Q: What does HSE06 on r2SCAN geometries give for an O atom (bonded to 2 In and 1 Ga; 2.76 Å from the defect) at an O vacancy holding one H (charge -1; as H on metal; the missing O was bonded to 2 In and 1 Ga; nearest metals Ga at 1.7 Å, In at 1.9 Å, Ga at 3.3 Å, Zn at 3.6 Å and In at 3.7 Å) in InGaZnO<sub>4</sub> (amorphous, low density, 4.75 g/cm³) (remark: such values missed their lab check; a learned potential made the glass; it may ionize in a larger cell; metals trap two of the electrons, and in HSE06 such forms are almost never as stable as charge +1)?
A: The ¹⁷O QCC (C_Q) is 5.63 MHz.